{"formula": "MnFeNi", "sg": "I4mm, No. 107", "case": "uniaxially strained by +0.75% along [001]", "xc": "DFT-PBE", "remark": "not the ground state", "unit-cell parameter a [Å]": 2.439, "c-axis lattice parameter [Å]": 11.22, "ρ [g/cm³]": 8.434, "mean NN distance [Å]": 2.439, "min. Ni–1NN distance [Å]": 2.439, "largest Ni–ligand distance in the first coordination shell [Å]": 2.543}
{"formula": "Mo2SSe3", "sg": "P3m1", "case": "+2% biaxial strain in the (0001) plane", "xc": "PET-OMAD-S+D3(BJ) (machine-learned potential)", "mean atomic volume [Å3/atom]": 18.6}
{"formula": "SrAl2NbO6", "sg": "R32, No. 155", "xc": "DFT (r2SCAN)", "formation energy from the elements [eV atom⁻¹]": -2.94}
{"formula": "HfZrGeSiO8", "sg": "I-4, No. 82", "case": "(001) in-plane biaxial strain of +0.8%", "xc": "PET-MAD-S 1.6+D3(BJ) (machine-learned potential)", "mean atomic volume [Å3/atom]": 10.1}